When CsInCl2 (space group R-3m) is calculated with PBEsol (remark: without LO-TO splitting), the highest Γ-point phonon frequency is 140 1/cm.
We ran HSE06 on CdPd3 (space group Pm-3m) (remark: without LO-TO splitting) and found that its highest Γ-point phonon frequency is 196 1/cm.
We ran PBEsol on W2InLuO8 (space group P-3m1) (remark: without LO-TO splitting) and found that its highest Γ-point phonon frequency is 984 1/cm.
When SnSrSc2O6 (space group R3) is calculated with PBEsol (remark: without LO-TO splitting), the highest Γ-point phonon frequency is 668 1/cm.
When SnLa2N (space group R-3m) is calculated with PBEsol (remark: without LO-TO splitting), the highest Γ-point phonon frequency is 304 1/cm.
When GaAgSe2O8 (space group C2/m) (-3% (001) biaxial strain) is calculated with r2SCAN (remark: without LO-TO splitting), the highest Γ-point phonon frequency is 967 1/cm.
When KBa2TlI6 (space group R3) is calculated with r2SCAN (remark: without LO-TO splitting), the highest Γ-point phonon frequency is 105 1/cm.
When Al2B3P4Sb (space group R3m) is calculated with SevenNet-l3i5 (machine-learned potential) (remark: without LO-TO splitting), the highest Γ-point phonon frequency is 783 1/cm.
We ran PBEsol on InZnPdBa (space group R3m) (remark: without LO-TO splitting) and found that its highest Γ-point phonon frequency is 185 1/cm.
When MgGe2O5 (space group Cmcm) is calculated with r2SCAN (remark: without LO-TO splitting), the highest Γ-point phonon frequency is 867 1/cm.
When stannite Cu2ZnGeSe4 (space group I-42m) (+5.4% shear strain between [001] and [100]) is calculated with CHGNet 0.3.0+D3(BJ) (machine-learned potential) (remark: without LO-TO splitting), the highest Γ-point phonon frequency is 203 1/cm.
In experiments on Se (P3121), the highest zone-centre phonon is 237 cm⁻¹ (trigonal, A1 Raman). We ran rev-vdW-DF2 on trigonal Se (space group P3_121) (remark: without LO-TO splitting) and found that its highest Γ-point phonon frequency is 197 1/cm.
We ran PBEsol on SrAgSi (space group I-4m2) (remark: without LO-TO splitting) and found that its highest Γ-point phonon frequency is 381 1/cm.
We ran r2SCAN on KSbF6 (space group Fm-3m) (remark: without LO-TO splitting) and found that its highest Γ-point phonon frequency is 663 1/cm.
When Li3NaB2F10 (space group C2/m) (+0.5% (001) biaxial strain) is calculated with r2SCAN (remark: without LO-TO splitting), the highest Γ-point phonon frequency is 1094 1/cm.
When PdNb4 (space group Fmmm) is calculated with r2SCAN (remark: without LO-TO splitting), the highest Γ-point phonon frequency is 206 1/cm.